DFT results

PdO2 in Pnnm by r2SCAN+rVV10 -> mass per unit volume 7.41 g/cm3, ΔE vs. competing phases -34 meV per atom, cohesive energy (E_coh) 3.89 eV/atom; vs experiment: PdO2 (rutile, P42/mnm): density = 7.44 g/cm³ (powder, pycnometric)
BaMgSn in P4/nmm, (001) surface by r²SCAN -> workfunction 1.74 eV
TaPt2 in Cmcm by r²SCAN -> magnetic moment per atom 0.00 Bohr magnetons per atom
AuI in Cmcm, (110) facet by r2SCAN+rVV10 -> workfunction 5.13 eV
Mg3Nb6O11 in P-3m1 by r2SCAN, with faces that a learned potential relaxed and DFT didn't -> 5 nm particle formation energy from slabs optimized with a machine learning potential rather than DFT -2.498 eV/atom
SnNbS2 in R-3m by r2SCAN+rVV10 -> formation energy from the elements -0.89 eV/atom
Cs2LiAlAs2 in Ibam by HSE06+D3 -> formation energy from the elements -0.79 eV/atom
CsAgTe in Pmma by r²SCAN -> mass per unit volume 4.92 g/cm3, ΔE vs. competing phases 29 meV per atom, cohesive energy (E_coh) 2.70 eV/atom
Ca2CdO3 in C2/m by r²SCAN -> mass per unit volume 4.94 g/cm3, ΔE vs. competing phases 0 meV per atom, cohesive energy (E_coh) 4.87 eV/atom
Mg2CoN2 in Cmme by r2SCAN+rVV10 -> mean atomic volume 11.2 Å³/atom
MgVO2 in P2/c, (101) facet by r²SCAN -> ionisation energy 1.84 eV
AlGe2 in I41/amd by r²SCAN -> magnetic moment per atom 0.00 Bohr magnetons per atom